Simulation summary

At the r2SCAN+D4 level, gray As [R-3m] shows a net magnetization of 0.00 Bohr magnetons per atom.

At the Boltzmann equation in the hybrid HSE06 level, TlCuF6 [R-3] (temperature: 300) shows an average frequency-normalised phonon broadening at room temperature at the HSE06 level of 3.8 % and an off-diagonal fraction κ_OD/κ_L at room temperature from phonon Boltzmann transport at the HSE06 level of 6.41 %.

According to DFT (PBEsol), La4Al3O10 [I4/mmm] has a K_0 of 193 GPa.

At the r2SCAN+rVV10 level, the (116) surface of CsLiZnS2 [I-4m2] shows a surface energy γ of 0.52 J m⁻².

At the Boltzmann equation in r2SCAN+rVV10 level, SrY2Se4 [Pnma] shows a wave-like tunneling fraction of the lattice thermal conductivity at room temperature from the Boltzmann transport equation with r2SCAN of 12.13 %, a lattice thermal conductivity anisotropy κ_max/κ_min at room temperature (dispersion-corrected r2SCAN) of 2.71, a κ_lat along the lowest-conductivity axis (T = 300 K, r2SCAN+rVV10) of 1.24 W m⁻¹ K⁻¹, a mode-averaged phonon linewidth normalized by frequency at room temperature in r2SCAN with van der Waals corrections of 1.5 % and a mean κ_lat at room temperature obtained by solving the phonon Boltzmann equation with r2SCAN force constants of 2.11 W m⁻¹ K⁻¹.

According to hybrid DFT (HSE06), HgCd3S4 [Pmn2_1] has a net magnetization of 0.00 Bohr magnetons per atom.

According to Boltzmann equation in r2SCAN, Cu2GaBSe4 [I-4] has a wave-like tunneling fraction of the lattice thermal conductivity at room temperature from the Boltzmann transport equation with r2SCAN of 2.00 %, a r2SCAN Boltzmann-transport lattice thermal conductivity anisotropy (highest/lowest direction) at room temperature of 1.09, a lattice thermal conductivity along the least conductive direction at room temperature (BTE, r2SCAN) of 5.17 W m⁻¹ K⁻¹, a ⟨Γ/ω⟩ (phonon BTE, r2SCAN, 300 K) of 1.80 % and a mean κ_lat at room temperature obtained by solving the phonon Boltzmann equation with r2SCAN force constants of 5.33 W m⁻¹ K⁻¹.

At the derived from AMSET without the carriers' screening of phonons (r2SCAN's bands fitted to HSE06's, with spin-orbit coupling), and from the phonons' Boltzmann equation (r2SCAN) level, gahnite (zinc aluminate) shows an n-type zT_max at 900 K with κ_lat extrapolated from 300 K of 0.0207.

At the r2SCAN with independent particles and HSE06's gap, where absorption reaches 1 per μm level, SrZrO3 [Pnma] (remark: by direct transitions alone, 0.18 eV above the indirect gap) shows a photon energy at α = 1 × 10⁴ cm⁻¹ of 5.51 eV.

According to r2SCAN+rVV10, YNi2Ga2 [I4/mmm] has a calculated energy band gap of 0.00 eV.

At the DFT (r2SCAN) level, Hf3AlB8 [P6/mmm] shows a net magnetization of 0.00 Bohr magnetons per atom.

At the Boltzmann equation in PET-MAD, on a structure that the potential relaxed and DFT didn't level, Na2O (disodium oxide) [Fm-3m] (temperature: 300) shows an off-diagonal share of the lattice thermal conductivity at room temperature in an MLIP-based BTE calculation of 3.69 %, a τ_4ph⁻¹/τ_tot⁻¹ for heat-carrying phonons at room temperature (machine-learned potential, Boltzmann equation) of 13.5 %, a phonon mean free path at which the normalized cumulative κ_L reaches 0.5 (BTE with an MLFF, T = 300 K) of 17.8 nm, a lattice thermal conductivity κ_a at room temperature (Boltzmann transport, ML potential) of 9.58 W m⁻¹ K⁻¹, a lattice contribution to the thermal conductivity along b at room temperature (Boltzmann transport, ML interatomic potential) of 9.58 W m⁻¹ K⁻¹ and a phonon thermal conductivity along the c axis at room temperature from the BTE with an ML potential of 9.58 W m⁻¹ K⁻¹.